compound  symmetry  functional  states at the Fermi level [per eV per atom]
Ba3Pd2Zn3  #63  r2SCAN  0.56
MnInTiS3  #63  r2SCAN  0.34